Calculated properties

Task: estimate the DFT (r2SCAN) result for Mg4Bi2AsPO12 (Amm2) (at 3 GPa) (remark: doubtful: two programs disagree under PBEsol).
Answer: shortest center-to-vertex distance in the As coordination polyhedron 1.658 Å

Task: estimate the hybrid DFT (HSE06) result for In4AlGaP2As4 (Cm).
Answer: shortest center-to-vertex distance in the As coordination polyhedron 2.449 Å and distance from arsenic to the furthest atom in its first coordination sphere 2.650 Å

Task: estimate the DFT (r2SCAN) result for Lu2BiAsO8 (C2) (-2.4% biaxial strain in the (001) plane) (remark: doubtful: two programs disagree under PBEsol).
Answer: shortest center-to-vertex distance in the As coordination polyhedron 1.689 Å

Q: What does r2SCAN+D3(BJ) give for monoclinic As2Se3?
A: The shortest center-to-vertex distance in the As coordination polyhedron is 2.390 Å and the distance from arsenic to the furthest atom in its first coordination sphere is 2.447 Å.

Q: What does DFT (r2SCAN) give for NbAs2 (C2/m)?
A: The shortest center-to-vertex distance in the As coordination polyhedron is 2.445 Å and the distance from arsenic to the furthest atom in its first coordination sphere is 3.065 Å.

Task: estimate the DFT (r2SCAN) result for Sr3Al2As4 (C2/c).
Answer: shortest center-to-vertex distance in the As coordination polyhedron 2.466 Å and distance from arsenic to the furthest atom in its first coordination sphere 2.531 Å

Q: What does DFT (r2SCAN) give for NbAsP (C2/m)?
A: The shortest center-to-vertex distance in the As coordination polyhedron is 2.399 Å and the distance from arsenic to the furthest atom in its first coordination sphere is 2.773 Å.

Task: estimate the DFT (r2SCAN) result for CuPb2As3 (Cc).
Answer: shortest center-to-vertex distance in the As coordination polyhedron 2.361 Å and distance from arsenic to the furthest atom in its first coordination sphere 2.386 Å